Computed values

- a-Al$_{0.8}$Si$_{0.2}$O$_{0.36}$N$_{0.83}$/GaN interface: r2SCAN with hybrid band edges (remark: a learned potential made the glass; this method failed a lab check: barrier for electrons) barrier height for electrons going from GaN to Al$_{0.8}$Si$_{0.2}$O$_{0.36}$N$_{0.83}$ 2.039 eV